First-principles data

OFR2 run on TiNi3Zn2 (P4/mmm), (101) surface, 10.5 Å film finished: density of states within about 0.2 eV of the Fermi level = 0.749 states/eV per atom
DFT (PBEsol) run on LiBaInCl6 (P312) finished: electron effective mass = 0.66 electron masses
PET-OMat-S (machine-learned potential) run on Sr₂VInAl₂S₈ (P-42m) finished: volume = 25.4 Å³ per atom
r2SCAN+rVV10 run on In₂ZrI₆ (R-3), two-dimensional (2D) nanosheet, 3 layers finished: ionization energy = 5.71 eV
DFT (PBEsol) run on SrAgVO4 (P21/m), neutral Ag vacancy, 28-atom cell finished: mean outward shift of the defect site's first shell of neighbours = 0.221 Å, largest shift of a host atom = 0.408 Å
HSE06 hybrid DFT run on Ag₂Cu₂Al (P3m1) finished: density of states within about 0.4 eV of the Fermi level = 0.219 states/eV per atom
DFT-LDA run on W₄Ag (I4/m), Pd_Ag center, 1 in 5 finished: density of states within about 0.4 eV of the Fermi level = 0.823 states/eV per atom
PET-OMat-S (machine-learned potential) run on Mg2Au3Ag4 (C2/m) finished: shear modulus (Hill average) = 26.63 GPa, Young's modulus (Hill average) = 72.73 GPa, Poisson's ratio (Hill average) = 0.365, longitudinal speed of sound in a polycrystal = 3.367 km/s, transverse speed of sound in a polycrystal = 1.551 km/s, elastic Debye temperature = 199.1 K